Simulation summary

Formula, Symmetry, System, Functional, Remark, Result
Mg2HgZnSe4, I-42m, N at the Se position (N_{Se}), r²SCAN+rVV10 with HSE06 band edges, -, transition level above valence band (+1/-1) 0.48 eV; transition level below conduction band (+1/-1) 1.65 eV
AuGaS2, Cc, "Ga on S's site, site 4a at 0.17 0.38 0.18", HSE06, further charges may be stable, transition level above valence band (-2/-3) 2.04 eV; transition level below conduction band (-2/-3) 0.11 eV
Mg3HgSe4, P-43m, "(210) slab, terminated by Hg (out of MgHg) over Se, half a layer of Mg and Se, from the bulk band edges", r²SCAN+rVV10, -, ionization energy 6.1 eV
InGaZnO4, P2/m, "Al on Ga's site next to Zn on Ga's site, an ordered alloy", HSE06, shallow levels aren't counted, highest stable charge 0 e; lowest stable charge -1 e